At the r²SCAN, of the electrons alone, at long wavelengths level, NaY(IO3)4 (space group Cc, no. 9) shows a Δn of 0.076 and a RI of 1.957.